Simulation summary

1. V2MoO8 [C2/m, No. 12]: r2SCAN electron density of states mass 0.76 m_e, effective density of conduction states at 300 K 1.7e+19 per cm³, distance to the next conduction band 0.66 eV, hole mass 2.6 m_e, hole density of states mass 4.4 m_e, effective density of valence states at 300 K 2.3e+20 per cm³
2. AsN2H6 [P-1, No. 2]: r2SCAN+rVV10 electron density of states mass 1.9 m_e, effective density of conduction states at 300 K 6.8e+19 per cm³, distance to the next conduction band 2.98 eV, hole mass 0.27 m_e, hole density of states mass 3.1 m_e, effective density of valence states at 300 K 1.4e+20 per cm³
3. AgPdInO4 [Imma, No. 74]: r2SCAN electron density of states mass 0.49 m_e, effective density of conduction states at 300 K 8.7e+18 per cm³, distance to the next conduction band 0.84 eV, hole mass 1.8 m_e, hole density of states mass 4.2 m_e, effective density of valence states at 300 K 2.2e+20 per cm³
4. RbIn2PaBr8 [P2/m, No. 10]: r2SCAN+rVV10 electron density of states mass 23 m_e, effective density of conduction states at 300 K 2.8e+21 per cm³, distance to the next conduction band 0.14 eV, hole mass 3.4 m_e, hole density of states mass 5.9 m_e, effective density of valence states at 300 K 3.6e+20 per cm³
5. Mg2FeWO6 [P1, No. 1]: r2SCAN+U electron density of states mass 4.9 m_e, effective density of conduction states at 300 K 2.7e+20 per cm³, distance to the next conduction band of its spin 0.06 eV, hole mass 46 m_e, hole density of states mass 27 m_e, effective density of valence states at 300 K 3.5e+21 per cm³
6. GdCo2CmO6 [Pmc2_1, No. 26]: r2SCAN+U electron density of states mass 1.1 m_e, effective density of conduction states at 300 K 2.9e+19 per cm³, distance to the next conduction band of its spin 0.02 eV, hole mass 8.1 m_e, hole density of states mass 8.4 m_e, effective density of valence states at 300 K 6.1e+20 per cm³
7. Cs5CdNi4F15 [P6_3/mmc, No. 194]: r2SCAN+U electron density of states mass 15 m_e, effective density of conduction states at 300 K 1.5e+21 per cm³, distance to the next conduction band of its spin 0.00 eV, hole density of states mass 16 m_e, effective density of valence states at 300 K 1.7e+21 per cm³, distance to the next valence band of its spin 0.00 eV
8. AgMnPuO6 [P-31c, No. 163]: r2SCAN electron density of states mass 16 m_e, effective density of conduction states at 300 K 1.6e+21 per cm³, distance to the next conduction band of its spin 0.00 eV, distance to the conduction bottom of the other spin 0.30 eV, hole mass 1.5 m_e, hole density of states mass 1.6 m_e
9. CsGdMo2O8 [P2/c, No. 13]: r2SCAN electron density of states mass 3.7 m_e, effective density of conduction states at 300 K 1.8e+20 per cm³, distance to the next conduction band of its spin 0.09 eV, hole mass 4.0 m_e, hole density of states mass 6.2 m_e, effective density of valence states at 300 K 3.9e+20 per cm³
10. BaSr2Te3 [P-3m1, No. 164]: r2SCAN+rVV10 electron density of states mass 0.94 m_e, effective density of conduction states at 300 K 2.3e+19 per cm³, distance to the next conduction band 1.35 eV, hole mass 0.67 m_e, hole density of states mass 1.0 m_e, effective density of valence states at 300 K 2.5e+19 per cm³
11. Ba2Ca2Bi2Se [I4/mmm, No. 139]: r2SCAN+rVV10 electron density of states mass 0.34 m_e, effective density of conduction states at 300 K 5e+18 per cm³, distance to the next conduction band 0.58 eV, hole mass 0.50 m_e, hole density of states mass 1.4 m_e, effective density of valence states at 300 K 4.2e+19 per cm³
12. C15H12MoN2O6 [P-1, No. 2]: r2SCAN+rVV10 electron density of states mass 13 m_e, effective density of conduction states at 300 K 1.1e+21 per cm³, distance to the next conduction band 0.17 eV, hole mass 1.8 m_e, hole density of states mass 2.5 m_e, effective density of valence states at 300 K 9.7e+19 per cm³
13. Li4CaB10O16(OH)4 [Pnc2, No. 30]: r2SCAN electron density of states mass 0.81 m_e, effective density of conduction states at 300 K 1.8e+19 per cm³, distance to the next conduction band 0.75 eV, hole mass 5.9 m_e, hole density of states mass 4.3 m_e, effective density of valence states at 300 K 2.2e+20 per cm³
14. Li3Dy2TmSe6 [C2/m, No. 12]: r2SCAN electron density of states mass 1.2 m_e, effective density of conduction states at 300 K 3.1e+19 per cm³, distance to the next conduction band 0.57 eV, hole mass 0.77 m_e, hole density of states mass 2.2 m_e, effective density of valence states at 300 K 8.1e+19 per cm³
15. Lu3ScO6 [R-3, No. 148]: r2SCAN electron density of states mass 0.49 m_e, effective density of conduction states at 300 K 8.6e+18 per cm³, distance to the next conduction band 0.47 eV, hole mass 6.1 m_e, hole density of states mass 9.9 m_e, effective density of valence states at 300 K 7.9e+20 per cm³
16. RbLaTeCl2 [Cmcm, No. 63]: r2SCAN+rVV10 electron density of states mass 1.2 m_e, effective density of conduction states at 300 K 3.4e+19 per cm³, distance to the next conduction band 1.54 eV, hole mass 8.9 m_e, hole density of states mass 16 m_e, effective density of valence states at 300 K 1.6e+21 per cm³
17. AcScO2S [P4mm, No. 99]: r2SCAN electron density of states mass 1.8 m_e, effective density of conduction states at 300 K 6.2e+19 per cm³, distance to the next conduction band 0.62 eV, hole mass 1.2 m_e, hole density of states mass 2.2 m_e, effective density of valence states at 300 K 7.9e+19 per cm³
18. K2In2B2P4O16(OH)2 [P-1, No. 2]: r2SCAN electron density of states mass 0.61 m_e, effective density of conduction states at 300 K 1.2e+19 per cm³, distance to the next conduction band 1.16 eV, hole mass 9.4 m_e, hole density of states mass 8.8 m_e, effective density of valence states at 300 K 6.5e+20 per cm³
19. NaBa3Sm3Si6O20 [Ama2, No. 40]: r2SCAN electron density of states mass 0.50 m_e, effective density of conduction states at 300 K 9e+18 per cm³, distance to the next conduction band 0.41 eV, hole mass 15 m_e, hole density of states mass 11 m_e, effective density of valence states at 300 K 9.1e+20 per cm³
20. SrYAgTe3 [P21/m]: r2SCAN+rVV10 electron density of states mass 0.61 m_e, effective density of conduction states at 300 K 1.2e+19 per cm³, distance to the next conduction band 0.36 eV, hole mass 0.58 m_e, hole density of states mass 0.97 m_e, effective density of valence states at 300 K 2.4e+19 per cm³
21. C14H13BN6ORuS [P-1]: r2SCAN+rVV10 electron density of states mass 10 m_e, effective density of conduction states at 300 K 8.4e+20 per cm³, distance to the next conduction band 0.06 eV, hole mass 43 m_e, hole density of states mass 11 m_e, effective density of valence states at 300 K 9.2e+20 per cm³
22. FrVTeO6 [Imma, No. 74]: r2SCAN electron density of states mass 3.1 m_e, effective density of conduction states at 300 K 1.4e+20 per cm³, distance to the next conduction band 0.03 eV, hole mass 2.4 m_e, hole density of states mass 6.0 m_e, effective density of valence states at 300 K 3.7e+20 per cm³
23. NaInI2 [R3m, No. 160]: r2SCAN+rVV10 electron density of states mass 3.2 m_e, effective density of conduction states at 300 K 1.4e+20 per cm³, distance to the next conduction band 1.34 eV, hole mass 0.80 m_e, hole density of states mass 1.3 m_e, effective density of valence states at 300 K 3.6e+19 per cm³
24. bismuth nickel manganese oxide [C2/c, No. 15]: r2SCAN+U electron density of states mass 0.66 m_e, effective density of conduction states at 300 K 1.4e+19 per cm³, distance to the next conduction band of its spin 0.55 eV, distance to the conduction bottom of the other spin 1.20 eV, hole mass 2.2 m_e, hole density of states mass 2.6 m_e
25. Cs2Li3GaO4 [Ibam]: r2SCAN electron density of states mass 0.46 m_e, effective density of conduction states at 300 K 7.9e+18 per cm³, distance to the next conduction band 0.22 eV, hole mass 6.1 m_e, hole density of states mass 10 m_e, effective density of valence states at 300 K 8.5e+20 per cm³
26. BaGa2Br6 [R3, No. 146]: r2SCAN+rVV10 electron density of states mass 1.4 m_e, effective density of conduction states at 300 K 4.2e+19 per cm³, distance to the next conduction band 0.75 eV, hole mass 2.7 m_e, hole density of states mass 8.3 m_e, effective density of valence states at 300 K 6e+20 per cm³
27. Cs2PdAt2Cl4 [I4/mmm, No. 139]: r2SCAN+rVV10 electron density of states mass 0.70 m_e, effective density of conduction states at 300 K 1.5e+19 per cm³, distance to the next conduction band 0.57 eV, hole mass 1.4 m_e, hole density of states mass 3.6 m_e, effective density of valence states at 300 K 1.7e+20 per cm³
28. BaHg2ZnF8 [P2/m]: r2SCAN electron density of states mass 0.50 m_e, effective density of conduction states at 300 K 8.9e+18 per cm³, distance to the next conduction band 2.17 eV, hole mass 3.6 m_e, hole density of states mass 5.7 m_e, effective density of valence states at 300 K 3.4e+20 per cm³
29. NaPbO(AsO4) [C2/c, No. 15]: r2SCAN electron density of states mass 0.45 m_e, effective density of conduction states at 300 K 7.7e+18 per cm³, distance to the next conduction band 2.63 eV, hole mass 3.9 m_e, hole density of states mass 7.1 m_e, effective density of valence states at 300 K 4.7e+20 per cm³
30. Na2YHgF8 [P-1]: r2SCAN electron density of states mass 23 m_e, effective density of conduction states at 300 K 2.8e+21 per cm³, distance to the next conduction band of its spin 3.76 eV, hole mass 26 m_e, hole density of states mass 11 m_e, effective density of valence states at 300 K 9.5e+20 per cm³
31. KCuFeCl5 [C2/c, No. 15]: r2SCAN+U+rVV10 electron density of states mass 2.5 m_e, effective density of conduction states at 300 K 9.8e+19 per cm³, distance to the next conduction band of its spin 0.36 eV, distance to the conduction bottom of the other spin 3.57 eV, hole mass 2.4 m_e, hole density of states mass 2.2 m_e
32. Sr2OTe [Cmcm, No. 63]: r2SCAN+rVV10 electron density of states mass 0.41 m_e, effective density of conduction states at 300 K 6.6e+18 per cm³, distance to the next conduction band 0.27 eV, hole mass 0.46 m_e, hole density of states mass 0.78 m_e, effective density of valence states at 300 K 1.7e+19 per cm³